Simulation summary

1. Ce2S3O in Pn-3m: SevenNet-0 (machine-learned potential) average volume per atom 21 Å³ per atom
2. manganese nickel germanide MnNi4Ge in C2/m: DFT-r2SCAN average volume per atom 11 Å³ per atom
3. Sc-Co compound Sc5Co2 in C2/c: DFT-r2SCAN average volume per atom 20 Å³ per atom
4. Hf3Ti2Se8Te2 in Cm: r²SCAN+D3(BJ) average volume per atom 25 Å³ per atom
5. B4As3P in P-43m: DFT-HSE06 average volume per atom 13 Å³ per atom
6. Rh-Sn compound Rh3Sn in Pm-3m: SCAN+rVV10 average volume per atom 15 Å³ per atom
7. V-Ni compound V2Ni3 in Cmcm: PET-OMat-S (machine-learned potential) average volume per atom 12 Å³ per atom
8. Mg2ZnO3 in Ama2: DFT-HSE06 average volume per atom 14 Å³ per atom
9. Ca-La compound Ca4La in R-3m: DFT-PBEsol average volume per atom 39 Å³ per atom
10. BeAg2SiTe4 in Fmm2: BEEF-vdW average volume per atom 29 Å³ per atom
11. ZnCd5S5Se in P2: Stillinger-Weber (force field) average volume per atom 24 Å³ per atom
12. ZnGa2Se2S2 in P-42m: SevenNet-l3i5 (machine-learned potential) average volume per atom 23 Å³ per atom